First-principles data

compound & space group & case & theory & remark & result \\
\hline
SrCuGa2Al & I-4m2 & (100) surface, 8.4 Å film & HSE & - & theoretical bandgap 0.00 eV \\
tetragonal In2CuAu6 & P42/mnm, no. 136 & (110)-oriented surface, 12.5 Å film & HSE & - & work function φ 4.65 eV \\
tetragonal copper(II) aluminate & I41/amd, no. 141 & Ge_{Al}, 1 in 8 & SOGGA11 & doubtful: it includes the strain energy of another functional's geometry & ΔE_sub 2.68 eV \\
Bi2O2Se & I4/mmm & Re substituting for Bi, 1 in 18 & HSE & - & theoretical energy gap between occupied and unoccupied states 0.421 eV; total spin moment ms of the cell 2 μ_B \\
cubic ZnNiCoZr & F-43m, no. 216 & - & OFR2 & - & DOS near EF (about ±0.2 eV) 0.842 states/eV per atom; mean carrier speed at the Fermi energy 3.082 10⁵ m/s \\
monoclinic CrMoAs2P2 & Cm, no. 8 & - & PET-OMat-S (machine-learned potential) & - & volume per atom 15.0 Å^3/atom \\
tetragonal CuUSb2 & P4/nmm, no. 129 & (100)-oriented surface, 4.3 Å film & GGA-PBEsol & - & total magnetic moment per atom 0.47 μB/atom \\
trigonal Sn2SrGe2 & P-3m1, no. 164 & (10-11)-oriented surface, 10.6 Å film & r2SCAN+rVV10 & doubtful & DOS near EF (about ±0.2 eV) 0.386 states/eV per atom \\
CuMn4GaSe8 & I-4m2 & neutral Se vacancy (next to 1 Ga and 3 Mn), 28-atom cell & r²SCAN & - & DOS near EF (about ±0.4 eV) 0.351 states/eV per atom; spin polarization near the Fermi level 97.79 %; total spin moment ms of the cell 32 μ_B; largest single-site spin moment (m_max) 4.139 μ_B \\
tetragonal TaGeSb & P4/nmm, no. 129 & (100)-oriented surface, 9.3 Å film & PET-OMAD-S (machine-learned potential) & - & surface energy σ 1.63 J m⁻² \\
BaCaHf2O6 & Imm2 & N substituting for O (site 2 of 3), 1 in 18 & HSE & - & theoretical largest spacing between adjacent energy levels near the Fermi level 2.430 eV; theoretical energy gap between occupied and unoccupied states 2.164 eV; total spin moment ms of the cell 1 μ_B; largest single-site spin moment (m_max) 0.715 μ_B \\
tetragonal Al5AgNi4 & P4/mmm, no. 123 & Va_{Ag}×, 40-atom cell & r²SCAN & - & avg. 1NN radial relaxation around the defect (+ outward, − inward) -0.045 Å; displacement d_max of the most displaced host atom 0.073 Å \\
ZrV2Te6 & C2/m & sheet, 1 layer & r2SCAN+D3(BJ) & doubtful: the cells may differ in a second way, such as a distortion that only some of them made, so their differences needn't come from the stated change & DOS near EF (about ±0.2 eV) 0.464 states/eV per atom; spin polarization near the Fermi level 56.64 %; largest single-site spin moment (m_max) 1.782 μ_B \\
tetragonal Hf2Ba3O7 & I4/mmm, no. 139 & vanadium replacing hafnium, 1 in 4 & HSE & doubtful & theoretical largest spacing between adjacent energy levels near the Fermi level 2.929 eV; total spin moment ms of the cell 1 μ_B \\
In3GaP2Sb2 & P1 & Si substituting for Ga, 1 in 4 & r2SCAN+D3(BJ)-ATM+SOC & doubtful: it includes the strain energy of another functional's geometry & ΔE_sub 1.28 eV \\
CaHgSn & - & (10-10) film, about 8 Å thick, with Au for the outermost Hg & PBEsol+D3(BJ) & - & DOS near EF (about ±0.2 eV) 0.501 states/eV per atom \\